monoclinic RbBi (P21/c, No. 14) by r2SCAN+rVV10 → C46 -1.2 GPa
tetragonal NpO2Br2 (I4/mmm, No. 139) by r2SCAN+rVV10 → bromine 4p occupation number per atom 5.1, barycentre of the filled part of the Br 4p band referenced to the valence band edge Ev -1.00 eV
tetragonal CaScSn6 (P4/mmm, No. 123) by DFT-r2SCAN (remark: metallic, and in good metals electrons carry most of the heat) → Pugh's ratio B/G 2.63, P-wave velocity VP 3.62 km s⁻¹, sound velocity vT (shear mode) 1.82 km s⁻¹, mean sound velocity vm 2.04 km s⁻¹, Debye temperature TD 206 K, κ_min 0.47 W m-1 K-1
orthorhombic Ba2SnSb2 (Cmc21, No. 36), 119Sn nuclear gamma resonance (NGR) spectrum by r2SCAN+rVV10 → δIS (Sn, rel. to CaSnO3 or SnO2) 2.40 mm/s, quadrupole splitting ΔEQ of Sn 1.15 mm/s, principal EFG component Vzz at the Sn site -13.9 ×10²¹ V/m², asymmetry parameter of the electric field gradient at Sn 0.04